Calculated properties

Task: estimate the B3LYP+SOC result for BeHgS4Zn2 in #121.
Answer: atomic volume 20.3 A^3/atom

Task: estimate the hybrid DFT (HSE06) result for TlZr2 in #139.
Answer: atomic volume 23.0 A^3/atom

Task: estimate the PET-MAD-S 1.6 (machine-learned potential) result for AgCuTe4Tl2 in #82.
Answer: atomic volume 33.2 A^3/atom

Q: What does r²SCAN+SOC give for N6NbTa5 in #174?
A: The atomic volume is 11.4 A^3/atom.

Q: What does DFT (r2SCAN) give for PdV2 in #129 (under 4 GPa pressure)?
A: The atomic volume is 13.5 A^3/atom.

Task: estimate the hybrid DFT (HSE06) result for BiCdI6Rb in #149 (under 6 GPa pressure).
Answer: atomic volume 36.9 A^3/atom

Q: What does rVV10 give for CdCl6Nb2 in #12?
A: The atomic volume is 22.6 A^3/atom.

Q: What does r²SCAN+SOC give for PbRh10Sn in #12?
A: The atomic volume is 14.9 A^3/atom.